Simulation summary

- RuCoCu₂Al₆ [P3m1, trigonal]: GGA-PBEsol average volume per atom 14.4 Å3/atom
- Ba₃Mg₂Cu₂Bi₄ [P3̄m1, trigonal], -2% biaxial strain in the (0001) plane: B1WC calculated lowest direct bandgap 0.655 eV
- rutile (TiO₂): GLLB-SC calculated band gap 3.82 eV [experiment: band gap = 3.0 eV (rutile, direct)]
- NbB₃ [R3̄m, rhombohedral]: r²SCAN electronic density of states near the Fermi level (within about 0.2 eV) 0.089 states/eV per atom
- YZnGa [P6̄m2, hexagonal]: r²SCAN electronic density of states near the Fermi level (within about 0.2 eV) 0.529 states/eV per atom, average Fermi velocity 5.935 10⁵ m/s, total-energy difference E − E_P63/mmc 15.23 meV/atom
- TaS₂ [R3̄m, rhombohedral], +0.75% shear strain between [11-20] and [0001]: DFT-LDA electronic density of states near the Fermi level (within about 0.2 eV) 0.534 states/eV per atom, average Fermi velocity 4.986 10⁵ m/s
- C₁₀H₂₂MgN₄O₁₆P₄ [P1̄, triclinic], at 8 GPa: optB86b-vdW calculated band gap 4.20 eV
- Ca₃W₂N₆ [I4/mmm, tetragonal]: vdW-DF-cx electronic density of states near the Fermi level (within about 0.4 eV) 0.099 states/eV per atom
- ordered NaBa₀.₅Sr₀.₅BO₃ [Cm, monoclinic], +2% biaxial strain in the (100) plane, other dimensions held: HSE06+BSE Eb (lowest direct exciton) 0.782 eV, refractive index at 589 nm including excitonic effects 1.800
- PdAg₆ [R3̄m, rhombohedral]: PBEsol+DMFT largest long-lived d-shell local moment in the paramagnetic state 0.012 Bohr magnetons, highest instantaneous on-site magnetic moment of the d electrons 0.544 Bohr magnetons, quasiparticle mass renormalization 1.004
- CaYAg₂Ga₄ [Amm2, orthorhombic], -4.5% uniaxial strain along [100]: r²SCAN distance from yttrium to the furthest atom in its first coordination sphere 3.766 Å, mean lateral strain ε_lat 1.258 %
- ordered MnIn₀.₅Ga₀.₅ [P4/mmm, tetragonal]: r²SCAN (remark: doubtful) average volume per atom 16.4 Å3/atom